Simulation summary

At the GGA-PBEsol level, In3Ga3Al2P8 (C2) (remark: doubtful: it includes the strain energy of another functional's geometry) shows a ΔEf of -0.4 eV atom⁻¹.
According to GGA-PBEsol, AlGaIn₄P₆ (Cm) (remark: doubtful: it includes the strain energy of another functional's geometry) has a ΔEf of -0.3 eV atom⁻¹.